Computed values

Q: What does DFT (LDA) give for BaGeC [Cmcm]?
A: The formation enthalpy is -0.5 eV/atom.

Q: What does DFT-r2SCAN give for VCr2BO6 [P2_1/c]?
A: The V/N is 9 Å³/atom.